Calculated properties

Ga1 In1 O4 Zn1 (P2/m), complex of substitutional silicon on the gallium site and substitutional silicon on the gallium site, Ga and Zn ordered in rows, charge +2, atom: O with 1 Si at 1.66 Å, 1 Ga at 2.01 Å and 1 Zn at 2.12 Å, 1.7 Å from the defect by DFT (r2SCAN) -> QTAIM atomic charge of O in the ground state -1.49 e, Bader charge difference Δq of O (defective minus pristine crystal) -0.19 e